Computed values

With r2SCAN on HSE06 geometries, we obtain for a vacancy on the O sublattice (V_O) in bixbyite In₂O₃ (No. 206) (charge +1, spin 1/2, about C1 symmetry, nucleus: In with 5 O at 2.11 to 2.16 Å, 4.06 Å from the atom with the most spin) (remark: probably depends on the cell's size; the isotropic part lacks core polarization) an A_iso(¹¹⁵In) of 634 MHz and an anisotropic ¹¹⁵In hyperfine interaction constant b (A∥ = a + 2b) of 11.8 MHz.
With PBEsol on HSE06 geometries, we obtain for a pair made of a Zn-on-Ga antisite and a Zn-on-Ga antisite (Zn_Ga–Zn_Ga) in GaInO₄Zn (No. 10) (Ga and Zn ordered in rows, charge +1, spin 3/2, about Cs symmetry, nucleus: In with 6 O at 2.16 to 2.23 Å, 3.14 Å from the atom with the most spin) (remark: a mean over unlike nuclei or directions; the isotropic part lacks core polarization) an A_iso(¹¹⁵In) of -20.8 MHz and an anisotropic ¹¹⁵In hyperfine interaction constant b (A∥ = a + 2b) of -0.25 MHz.